Calculated properties

[RPBE on rescaled r2SCAN geometries] NiSi2 (Fm-3m), free-standing 1.79 nm thick (100) film, 13 atomic layers, both faces Si-terminated: N(E_F) = 0.412 states/(eV atom)
[PBEsol + non-self-consistent spin-orbit coupling on rescaled r2SCAN geometries] RuSi (#221), freestanding 0.41 nm (110) film, 2 atomic layers: N(E_F) = 0.744 states/(eV atom)
[LDA on PBEsol geometries] ZrN (#225), random distribution of nitrogen vacancies, 2.9 per 100 lattice sites, or 6% of the N sites: N(E_F) = 0.34 states/(eV atom)
[PBEsol] W2N (#141), random distribution of tungsten vacancies, 12.0 per 100 lattice sites, or 18% of the W sites: N(E_F) = 0.43 states/(eV atom)